Calculated properties

Compound  Space group  Case  Functional  Remark  Result
O/Rh(100) with 3.5 O atoms nm⁻² adsorbed on the originally clean surface  -  removal of one surface atom as RhO2(g), 1.15 nm² cell  rev-vdW-DF2//r2SCAN+rVV10  not checked against measurements; an upper bound  lowest removal energy found among the sites, with any ligands supplied by the surface 6.73 eV
OH adsorbed on a clean amorphous InGaZnO4 surface  -  coverage 0.86 per nm², intact  rev-vdW-DF2//r2SCAN+rVV10  not checked against measurements; the gap nearly closes, so it's sensitive to the cell and method; one small patch, and a learned potential made the glass  E_ads (negative for stable adsorption) -2.06 eV
amorphous 2:2:1 indium-gallium-zinc oxide  -  In atom (bonded to 6 O at 2.13 to 2.33 Å), defect-free, quenched sample 1  HSE06 on r2SCAN geometries  such values missed their lab check, which had only other elements; a learned potential made the glass; the sign means little, as η is near 1  ¹¹⁵In quadrupolar coupling constant C_Q -152 MHz
beta-silicon nitride  P63/m, #176  Si-site Pt, charge -4, Pt relaxed off the site  PBEsol  -  smallest eigenvalue of the on-site force-constant matrix of Pt 8.7 eV/Å²; on-site force constant of Pt along the intermediate principal axis 17.6 eV/Å²; Pt self-force constant along the stiffest principal axis 35.9 eV/Å²
fluorinated β-Ga2O3(010) with 11.6×10¹⁴ F/cm²  -  reaction Ga* + 3 F* + 3 SiCl4(g) → Ga vacancy + GaCl3(g) + 3 SiFCl3(g) at a top Ga atom (originally bonded to 3 F and 2 O), 1.37 nm² cell  r2SCAN+rVV10  this method missed its lab check on which materials etch; the surface is metastable, as it has a lower form  net reaction energy per atom removed 2.20 eV
gaseous tetraethoxohafnium (Hf(OEt)4)  -  Hf atom (bonded to 4 O), isolated molecule  PBEsol ΔSCF on r2SCAN+rVV10 geometries  its lab check passed, but lacked some of these elements; its calibration, in a metal, may not carry over; less sure for a transition metal in a compound  Hf 4f7/2 CEBE (vs. vacuum, calibrated to one measured line) 21.03 eV
the reaction Hf(N(CH3)2)(NH)* + H* → Hf(NH)* + HN(CH3)2* on Hf/N-terminated HfN(100)  -  -  harmonic transition-state theory on optB88-vdW//rev-vdW-DF2  the same calculation in rev-vdW-DF2 missed its lab check on barriers; the program warned about an electronic state; the saddle is only one stage's, and another may be higher; DFT didn't follow the whole path  common logarithm of the rate constant of the forward reaction in s⁻¹ per site, at 200 °C and unit coverages -13.1; common logarithm of the rate constant of the forward reaction in s⁻¹ per site, at 300 °C and unit coverages -8.3; common logarithm of the rate constant of the forward reaction in s⁻¹ per site, at 400 °C and unit coverages -5.0; log10(k_rev/s⁻¹) at 300 °C, per site at unit coverages 7.0
SiGe (F-43m) with C on 3.12% of the Si sites (7.3×10²⁰ cm⁻³)  -  ordered alloy, periodic array of neutral dopants, at the undoped r2SCAN lattice  r2SCAN  not checked against measurements  direction-averaged linear strain of the lattice at zero stress -0.511 %; doping-induced linear strain coefficient β (ε = βN) -6.98 Å^3; theoretical bandgap variation arising from impurity-induced lattice strain alone -0.024 eV
the reaction Ru(CH2CHCHCH2)(PhEt)* → Ru(cyclo[C(CHCH3)CHCHCHCHCH])(CH2CHCHCH2)* + H* on Ru(0001) precovered with 7.5 NH per nm²  -  1.59 nm² cell, PhEt: ethylbenzene  optB88-vdW//rev-vdW-DF2  the same calculation in rev-vdW-DF2 missed its lab check on clean surfaces' barriers  forward activation barrier from the adsorbed reactant 0.62 eV; ETS − E(gas-phase reactant) -0.42 eV; transition-state energy relative to that on the clean surface, both referenced to the gas phase 2.32 eV
monoclinic (P21/c) HfO2 with Dy on 12.5% of the cation sites and compensating vacancies on 3.12% of the O sites  -  stress-free, one quasi-random Hf28Dy4O62 cell  r2SCAN+rVV10  not checked against measurements  BH 191 GPa; VRH shear modulus 93 GPa
trigonally bonded (sp²) a-BN  -  one H2 molecule, at one cell's bottleneck, in a ring of 9 B and 9 N atoms, centred 2.15 Å from the nearest atom of the undisturbed glass, closest contact H to N 1.96 Å  r2SCAN on r2SCAN+rVV10 geometries  not checked against measurements; the glass is a bond-switching model; for the intact gas, which may also react with the glass  bottleneck energy of the easiest permeation path through the glass, relative to the permeant in vacuum 0.56 eV; overall diffusion barrier along the optimal minimum-energy path (MEP) through the glass, referenced to the lowest-energy site 0.61 eV
clean W(110)  -  reaction Mo(NtBu)2(NMe2)2 → Mo(NtBu)2(NMe2)* + NMe2* (Mo(NtBu)2(NMe2)2 = bis(tert-butylimido)bis(dimethylamido)molybdenum) at a full inhibitor layer of (dimethylamino)trimethylsilane (bound by SiMe3(NMe2) → SiC5H14N* + ½ H2; 2.0 per nm²), less one molecule per cell,, 1.48 nm² cell  r2SCAN+rVV10  an unconfirmed saddle; the inhibitors move aside, over an unknown barrier  Bader charge of the reacting Mo atom at the transition state 1.54 e; Bader charge of the reacting N atom at the transition state -1.19 e
freestanding (100)-oriented cubic Fm-3m HfO2 thin film with a thickness of 6 cation layers  -  bare, held to its symmetry  r2SCAN+rVV10  not checked against measurements; keeps its phase only while its symmetry is held; the k-mesh can miss a band edge  ionisation energy (mean of both faces) 6.88 eV; electron affinity averaged over both surfaces 4.36 eV; theoretical energy band gap (counting any surface states) 2.52 eV
molecular O2 trapped interstitially in an amorphous In/Ga/Zn oxide, In:Ga:Zn = 4:1:1  -  at a site beside a void where it rests at charge 0 as a triplet O2 molecule, with O bonded to no metal, and O bonded to no metal  r2SCAN  a learned potential made the glass; not checked against measurements, and a related check on crystals missed; one site in one model  charge-state transition level (0/-) under the CBM 0.33 eV
oxygen vacancy (V_O) close to the interface between amorphous Al2O3 and amorphous In3GaZn2O8  -  1.2 Å into the amorphous Al2O3 from interface 1, at a site bonded to 3 Al, Fermi level at the VBM of amorphous In3GaZn2O8, against O2 molecules  HISS  one site in one model; not checked against measurements  formation energy, charge state +1 3.69 eV; formation energy, charge state 0 7.19 eV
amorphous SiO2 with 4.1 OH per nm²  -  etch step (*O)3SiF + Cl2(g) → (*O)2SiClF + *OCl (Cl2 breaking the Si-O back bond), at the Si that starts bonded to F at 1.58, O at 1.60, O at 1.61 and O at 1.63 Å, whose 1.63 Å bond breaks, 1.45 nm² cell  transition-state theory on RPBE//r2SCAN+rVV10  r2SCAN+rVV10 missed its lab check on barriers; a lower path may exist; one patch of a glass that a learned potential made; one site of one small amorphous model; the reference surface relaxed to a lower form; the surface is metastable, as it has a lower form  common logarithm of the rate in s⁻¹ per empty site for crossing the barrier from the gas at 1 Torr and 25 °C -51.1; common logarithm of the rate in s⁻¹ per empty site for crossing the barrier from the gas at 1 Torr and 250 °C -28.0; common logarithm of the rate in s⁻¹ per empty site for crossing the barrier from the gas at 1 Torr and 600 °C -15.7